Computed values

Compound  Symmetry  Functional  Volume [Å³/atom]
ordered SnS0.75Se1.25  P3m1  LDA  23